Calculated properties

Task: estimate the PBEsol result for tetragonal ScTiV$_{2}$P$_{2}$ [I4mm, no. 107].
Answer: B$_{0}$ 169 GPa

Task: estimate the SCAN result for tetragonal Pb$_{3}$SnSeTe$_{3}$ [P4/mmm, no. 123] ((001) in-plane biaxial strain of +1%).
Answer: atomic volume 33.1 Å³ per atom

Q: What does PBEsol give for Cd2ZnSeTe2 [Imm2]?
A: The electron effective mass is 0.06 m₀.

Task: estimate the r2SCAN+D3(BJ) result for triclinic PtS$_{2}$Cl$_{6}$ [P-1, no. 2].
Answer: largest Pt–ligand distance in the first coordination shell 2.312 Å